DFT results

| Formula | Space group | Theory | Largest spin moment within a sphere [μB] | Best other order less best altermagnet [meV per magnetic atom] |
|---|---|---|---|---|
| ScHf2Fe4Ge4 | Immm | r²SCAN | 2.37 | -5.0 |